Simulation summary

Hf2BeGeTe in P-6m2, element: Ge by r2SCAN+rVV10, harmonic → one-dimensional root-mean-square displacement of germanium at 298 K from dispersion-corrected r2SCAN 0.061 Å
Hf4Be2GeSiTe2 in Pmm2, element: Ge by r2SCAN+rVV10, harmonic → one-dimensional root-mean-square displacement of germanium at 298 K from dispersion-corrected r2SCAN 0.061 Å